Simulation summary

Task: estimate the r2SCAN+rVV10 result for Pd2VSe3 in P21/m.
Answer: exfoliation energy (E<sub>exf</sub>) 26.5 meV/Å^2, energy of exfoliation 86 meV per atom, density of states D(E<sub>F</sub>) of the free-standing layer 0.50 per eV per atom, work function W of the 2D sheet 5.27 eV and net moment μ<sub>net</sub> of the free-standing layer 0.45 μB per formula unit

Task: estimate the r²SCAN result for a (110)-oriented surface of monoclinic SnO(SO<sub>4</sub>) in C2/c (terminated by O over OS, from the bulk band edges).
Answer: CBM depth below vacuum 6.1 eV

Task: estimate the r2SCAN with HSE06 band edges result for S on F's site in PtF4 in Fdd2 (site 16b at 0.12 0.09 0.26).
Answer: unpaired-spin count for q = +1 0.00 and unpaired-spin count for q = 0 1

Task: estimate the r²SCAN result for the (101) surface of NdCoGe3 in I4mm (ending in Nd over Ge and, on the other side, ending in Ge over Ge and Co).
Answer: mean surface energy γ 1.19 J/m² and average of the principal surface stresses (mean of both faces, tension positive) 1.7 N/m

Task: estimate the HSE06 result for interstitial H in SrY2O4 in Pnma.
Answer: (+/-) charge transition level above the VBM 3.58 eV and (+/-) charge transition level below the CBM 1.76 eV

Task: estimate the r²SCAN result for the (20-1) surface of Ba2Nb6O15(TeO3)2 in C2/m (ending in half a plane of O over 3 O, from the bulk band edges).
Answer: ionization potential 7.2 eV

Task: estimate the HSE06 result for the (01-11) surface of Ba5Ta4O15 in P-3m1 (ending in O over Ba, from the bulk band edges).
Answer: CBM depth below vacuum -0.2 eV

Task: estimate the r2SCAN+rVV10 result for a chemically disordered alloy of InGaAs (62.2% In) in F-43m.
Answer: ΔH<sub>f</sub> -0.4 eV/atom

Task: estimate the r2SCAN with HSE06 band edges result for the F vacancy in cubic YAlF<sub>6</sub> in Fm-3m (in the growth regime where the defect forms most readily).
Answer: formation energy (charge +1, Fermi level at VBM) -5.15 eV, formation energy (charge 0, Fermi level at VBM) 1.93 eV, formation energy (charge -1, Fermi level at VBM) 10.19 eV and formation energy (charge -2, Fermi level at VBM) 20.40 eV

Task: estimate the r²SCAN result for the (100) surface of HfCr2 in Fd-3m (ending in half a plane of Cr over Hf).
Answer: site-projected magnetic moment of the outermost Cr atoms 3.24 μB

Task: estimate the r2SCAN+rVV10 result for trigonal Lu<sub>2</sub>CI<sub>2</sub> in P-3m1.
Answer: monolayer electron affinity 4.38 eV, monolayer thickness t (top to bottom atomic plane) 6.73 angstrom, single-layer strain on separation from the parent crystal 0.0 %, bulk interlayer spacing 10.30 angstrom and min. interlayer contact length 4.17 angstrom

Q: What does r²SCAN give for hexagonal ErPdTl (11-20) in P-62m (terminated by 2 Pd (out of 3 Pd) over Er and, on the other side, terminated by Pd (out of 3 Pd) over 2 Tl)?
A: The mean surface energy γ is 1.21 J/m² and the average of the principal surface stresses (mean of both faces, tension positive) is 0.9 N/m.

Task: estimate the HSE06 result for rhombohedral VS<sub>2</sub> in R3m.
Answer: computed band gap of the monolayer 0.90 eV

Task: estimate the HSE06 result for the (10-10) surface of Ca5P3H in P63/mcm (ending in P over Ca, from the bulk band edges).
Answer: ionization potential 4.2 eV

Task: estimate the r2SCAN+rVV10 with HSE06 band edges result for trigonal MoSeS in P-3m1 (remark: only lower bounds).
Answer: p-type Fermi-level pinning energy relative to the valence band maximum -2.18 eV and n-type Fermi-level limit below the conduction band edge -0.91 eV

Q: What does r2SCAN with HSE06 band edges give for Cl at the S position in argyrodite-type Ag<sub>7</sub>TaS<sub>6</sub> in Pc (2a site at x = 0.94, y = 0.25, z = 0.36, growth conditions giving the lowest defect formation energy)?
A: The formation energy (charge +1, Fermi level at VBM) is -0.20 eV, the formation energy (charge 0, Fermi level at VBM) is 1.46 eV and the formation energy (charge -1, Fermi level at VBM) is 3.28 eV.

Q: What does r²SCAN give for migration of the Fe interstitial in ordered zinc-blende Si<sub>0.5</sub>Ge<sub>0.5</sub> (q = +1, unpaired electrons: 3) (remark: The search reached its limit of time before it had tried every likely hop, so a lower path is likelier than usual)?
A: The migration barrier for 3D percolation is 0.61 eV.

Q: What does r²SCAN give for orthorhombic SrNiIn<sub>4</sub> (112) in Cmcm (terminated by In over Ni)?
A: The Δz of surface In (positive away from the slab center) is 0.00 angstrom.

Q: What does HSE06 give for N at the S position in orthorhombic Cu<sub>2</sub>GeS<sub>3</sub> in Imm2 (on the 2b lattice site at 0, 0.5, 0.26)?
A: The (0/-) charge transition level above the VBM is 0.04 eV and the (0/-) charge transition level below the CBM is 0.61 eV.

Q: What does r2SCAN+rVV10 with HSE06 band edges give for Mn at the In position in monoclinic Na<sub>3</sub>Tm<sub>2</sub>InSe<sub>6</sub> in C2/m?
A: The emission linewidth at room temperature for electron capture by the 0 charge state is 0.40 eV.

Q: What does HSE06 give for hexagonal ZnSe (10-10) (terminated by ZnSe over ZnSe, from the bulk band edges)?
A: The ionization potential is 6.3 eV.
Experimentally, ZnSe (F-43m) has an ionisation energy of 6.7 eV (approximate).

Q: What does r²SCAN give for hexagonal Zr<sub>3</sub>Ti<sub>3</sub>SiAs<sub>2</sub> (0001) in P-62m (terminated by Zr<sub>3</sub>Si over Ti<sub>3</sub>As<sub>2</sub> and, on the other side, terminated by Ti<sub>3</sub>As<sub>2</sub> over Zr<sub>3</sub>Si)?
A: The mean surface energy γ is 2.16 J/m² and the average of the principal surface stresses (mean of both faces, tension positive) is 2.3 N/m.

Task: estimate the PBE0 result for Ge on Zr's site next to a vacancy of Zr in monoclinic ZrO2 in P21/c (remark: the host may rearrange around Ge_Zr–v_Zr(0); the host may rearrange around Ge_Zr–v_Zr(-2)).
Answer: (0/2-) charge transition level above the VBM 2.28 eV

Q: What does r2SCAN+rVV10 with HSE06 band edges give for Al on Sn's site in Ba3SnTeS4 in Cmcm (in the growth that favours it most) (remark: further charges may be stable)?
A: The formation energy for E<sub>F</sub> in the middle of the band gap is -0.42 eV.